{"formula": "Ag2 Ga1 S4 Sc1", "sg": "I-4", "xc": "hybrid DFT (HSE06)", "lowest zone-center optical phonon frequency (negative if imaginary) [cm⁻¹]": 38.40}
{"formula": "MgGa2SnO6", "sg": "R3", "xc": "DFT (r2SCAN)", "lowest zone-center optical phonon frequency (negative if imaginary) [cm⁻¹]": 161.8, "mean electronic dielectric constant ε_∞": 3.854, "mean long-wavelength refractive index": 1.963, "signed birefringence (n_ε − n_ω)": -0.033}
{"formula": "ordered Ga0.4Sc0.4Al0.2N", "sg": "R3m", "xc": "DFT (PBEsol)", "lowest zone-center optical phonon frequency (negative if imaginary) [cm⁻¹]": 100.8}
{"formula": "Ga4 In3 Sb7", "sg": "R3m", "xc": "DFT (r2SCAN)", "lowest zone-center optical phonon frequency (negative if imaginary) [cm⁻¹]": 23.58, "lattice thermal conductivity (κ_xx + κ_yy + κ_zz)/3 at 300 K [W m-1 K-1]": 12.13, "κ_L perpendicular to c at 300 K [W m-1 K-1]": 13.22, "κ_ph ∥ c at 300 K [W m-1 K-1]": 9.940, "orientation-averaged phonon thermal conductivity at 300 K for isotopically pure material [W m-1 K-1]": 12.26}
{"formula": "Pt1 Sc3 Si2 Zn3", "sg": "P-62m", "xc": "DFT (PBEsol)", "lowest zone-center optical phonon frequency (negative if imaginary) [cm⁻¹]": 110.0, "phonon contribution to the basal-plane electrical resistivity at 300 K [uOhm cm]": 38.63, "e-ph resistivity at 300 K (I ∥ c) [uOhm cm]": 35.53, "e-ph coupling constant": 0.304, "mean free path of electrons at 300 K [nm]": 6.467}
{"formula": "B1 Cu1 S1 Se1", "sg": "I2_12_12_1", "xc": "DFT (r2SCAN)", "lowest zone-center optical phonon frequency (negative if imaginary) [cm⁻¹]": 75.46, "lattice thermal conductivity (κ_xx + κ_yy + κ_zz)/3 at 300 K [W m-1 K-1]": 6.961, "orientation-averaged phonon thermal conductivity at 300 K for isotopically pure material [W m-1 K-1]": 7.121}
{"formula": "Ba2AlTaO6", "sg": "Fm-3m", "case": "at 2 GPa", "xc": "r²SCAN+D3(BJ)-ATM", "lowest zone-center optical phonon frequency (negative if imaginary) [cm⁻¹]": 144.7, "mean electronic dielectric constant ε_∞": 4.323, "mean long-wavelength refractive index": 2.079, "signed birefringence (n_ε − n_ω)": 0.000}
{"formula": "In6AlAs6Bi", "sg": "R3m", "xc": "DFT (r2SCAN)", "lowest zone-center optical phonon frequency (negative if imaginary) [cm⁻¹]": 20.27}
{"formula": "Mn1 O6 Sn1 Sr2", "sg": "I4/m", "case": "-2.4% biaxial strain in the (001) plane", "xc": "DFT (r2SCAN)", "lowest zone-center optical phonon frequency (negative if imaginary) [cm⁻¹]": 120.8}
{"formula": "NbNiSi", "sg": "P4/nmm", "xc": "MACE-MPA-0 (machine-learned potential)", "lowest zone-center optical phonon frequency (negative if imaginary) [cm⁻¹]": 126.3}
{"formula": "Au1 P1 Sr2", "sg": "R-3m", "xc": "PBEsol+D3", "remark": "doubtful: it relaxed to a cell whose proportions differ from the given one's by over 8%", "lowest zone-center optical phonon frequency (negative if imaginary) [cm⁻¹]": 73.24}
{"formula": "ordered Sc0.25In0.5Al0.25N", "sg": "P2/m", "xc": "DFT (PBEsol)", "lowest zone-center optical phonon frequency (negative if imaginary) [cm⁻¹]": 123.6, "mean electronic dielectric constant ε_∞": 8.596, "mean long-wavelength refractive index": 2.932}
{"formula": "LiIrBi2O6", "sg": "R3", "case": "-3.6% biaxial strain in the (11-20) plane, other dimensions held", "xc": "PET-OMat-S (machine-learned potential)", "lowest zone-center optical phonon frequency (negative if imaginary) [cm⁻¹]": 96.99}
{"formula": "alpha-CuInSe2", "experiment": "thermal conductivity 3.7 W/(m K) (chalcopyrite, 300 K)", "xc": "DFT (PBEsol)", "lowest zone-center optical phonon frequency (negative if imaginary) [cm⁻¹]": 55.10, "lattice thermal conductivity (κ_xx + κ_yy + κ_zz)/3 at 300 K [W m-1 K-1]": 7.477, "κ_L perpendicular to c at 300 K [W m-1 K-1]": 7.462, "orientation-averaged phonon thermal conductivity at 300 K for isotopically pure material [W m-1 K-1]": 7.538}
{"formula": "TaNbIr4Al6", "sg": "I4/mmm", "xc": "DFT (r2SCAN)", "lowest zone-center optical phonon frequency (negative if imaginary) [cm⁻¹]": 93.17}
{"formula": "ordered In0.25Ga0.5Al0.25Sb", "sg": "P3m1", "xc": "DFT (PBEsol)", "lowest zone-center optical phonon frequency (negative if imaginary) [cm⁻¹]": 29.92}
{"formula": "Mo7 Ta1", "sg": "P4/mmm", "xc": "DFT (PBEsol)", "lowest zone-center optical phonon frequency (negative if imaginary) [cm⁻¹]": 136.4, "phonon contribution to the basal-plane electrical resistivity at 300 K [uOhm cm]": 6.941, "e-ph resistivity at 300 K (I ∥ c) [uOhm cm]": 7.238, "e-ph coupling constant": 0.308, "mean free path of electrons at 300 K [nm]": 14.09}
{"formula": "Al1 Sc1 Sn1", "sg": "Cmcm", "xc": "hybrid DFT (HSE06)", "lowest zone-center optical phonon frequency (negative if imaginary) [cm⁻¹]": 76.28}
{"formula": "Ca2AsPS6", "sg": "R3", "case": "+1% biaxial strain in the (0001) plane", "xc": "MACE-MPA-0+D3(BJ) (machine-learned potential)", "lowest zone-center optical phonon frequency (negative if imaginary) [cm⁻¹]": 58.32}
{"formula": "BeZnS2", "sg": "Pmc21", "xc": "PET-MAD-S 1.6 (machine-learned potential)", "lowest zone-center optical phonon frequency (negative if imaginary) [cm⁻¹]": 81.63, "lattice thermal conductivity (κ_xx + κ_yy + κ_zz)/3 at 300 K [W m-1 K-1]": 22.39, "orientation-averaged phonon thermal conductivity at 300 K for isotopically pure material [W m-1 K-1]": 23.90}
{"formula": "Hf2 Mn1 N1", "sg": "Cmcm", "xc": "DFT (r2SCAN)", "lowest zone-center optical phonon frequency (negative if imaginary) [cm⁻¹]": 85.18}
{"formula": "ordered Ga0.5Al0.5BP2", "sg": "Pm", "case": "-2.4% biaxial strain in the (100) plane", "xc": "BLYP", "lowest zone-center optical phonon frequency (negative if imaginary) [cm⁻¹]": 98.45}
{"formula": "α-Co", "sg": "P6_3/mmc", "case": "+4.5% shear strain between [1-100] and [0001]", "xc": "PET-OMat-S (machine-learned potential)", "lowest zone-center optical phonon frequency (negative if imaginary) [cm⁻¹]": 147.4}
{"formula": "As1 B2 P1", "sg": "P-4m2", "case": "at 8 GPa", "xc": "DFT (r2SCAN)", "lowest zone-center optical phonon frequency (negative if imaginary) [cm⁻¹]": 260.2, "mean electronic dielectric constant ε_∞": 9.010, "mean long-wavelength refractive index": 3.002}